Calculated properties

HSE06 hybrid DFT predicts that GeSi3O8 in C2/m, No. 12 (uniaxially strained by +1% along [001]) has a computed band gap of 5.8 eV.